Computed values

According to PET-OMat-S (machine-learned potential), TiCo2Al3 (P4/mmm, No. 123) has a volume per atom of 13 Å³ per atom. At the GGA-PBEsol level, CaGeIn4O8 (R3m, No. 160) (remark: without LO-TO splitting) shows a top zone-centre optical mode of 640 cm⁻¹. At the GGA-PBEsol level, barium zirconium trisulfide (R-3c, No. 167) shows a formation energy per atom of -1.9 eV atom⁻¹. According to r2SCAN+D3(BJ), Na5F4Br (I4/m, No. 87) (remark: doubtful) has a harmonic average of the effective mass of holes over crystal directions of 5.175 m0. At the r²SCAN level, ordered Al0.25Ga0.75P0.75As0.25 (Pm, No. 6) shows a volume per atom of 21 Å³ per atom. According to PET-OMat-S (machine-learned potential), MgCu2WO6 (R3, No. 146) has a Hill shear modulus of 44.65 GPa, a polycrystalline Young's modulus (Hill) of 120.8 GPa, a single-crystal elastic constant C11 of 212.3 GPa, a single-crystal elastic constant C12 of 125.0 GPa, a single-crystal elastic constant C13 of 87.84 GPa and a single-crystal elastic constant C33 of 213.4 GPa. At the PET-OMAD-S (machine-learned potential) level, Mg4Hg2Te3S3 (P1) shows a polycrystalline transverse sound velocity of 1.666 km s⁻¹ and a Debye temperature from elastic wave velocities of 183.6 K. At the optB88-vdW level, GaBNP (P3m1) (-2.4% biaxial strain in the (0001) plane) shows a harmonic average of the effective mass of holes over crystal directions of 0.410 m0. At the PET-OMat-S (machine-learned potential) level, Ga2AlPSb2 (P3m1, No. 156) (remark: without LO-TO splitting) shows a top zone-centre optical mode of 339 cm⁻¹. According to HSE, MgBi4O8 (P-1, No. 2) (+2% biaxial strain in the (001) plane, other dimensions held) (remark: without LO-TO splitting) has a top zone-centre optical mode of 575 cm⁻¹. At the LAK level, CsK2Nb3O9 (P3m1, No. 156) (remark: doubtful: it includes the strain energy of another functional's geometry) shows a ΔE_mix vs. R3m KNbO3 and R3m CsNbO3 of 25.03 meV per atom. According to r²SCAN, Ga3AlN4 (Pm) has a calculated VBM–CBM gap of 2.9 eV. As measured, Al0.25Ga0.75N (alloy) has an optical gap of 4.2 eV (film, nanostructure, 10 K, approximate absorption edge, waveguide layer in GaN quantum dot heterostructure, photoluminescence excitation).